Simulation summary

## cubic Li₂RhIn (F-43m)
GGA-PBE results
average volume per atom: 15.8 Å3/atom

## tetragonal MoW₂N₃ (I4/mmm)
CHGNet 0.3.0 (machine-learned potential) results
average volume per atom: 10.6 Å3/atom

## tetragonal Sr₂MgWO₆, ε_biax = -2% in the (001) plane
r²SCAN results
average volume per atom: 12.1 Å3/atom

## TeMoO6 (P21/m)
SevenNet-l3i5 (machine-learned potential) results
average volume per atom: 14.3 Å3/atom